r²SCAN run on amorphous In-Zn oxide (In:Zn = 1:5), O atom (bonded to 3 In and 1 Zn; 3.24 Å from the defect) at an O vacancy (charge 0; the missing O was bonded to 2 In and 2 Zn; nearest metals In at 1.2 Å, Zn at 2.0 Å, In at 2.5 Å, Zn at 2.7 Å and Zn at 3.6 Å) (remark: such values missed their lab check; a learned potential made the glass) finished: ¹⁷O quadrupolar coupling constant C_Q = -2.45 MHz, asymmetry parameter η of the electric field gradient tensor = 0.88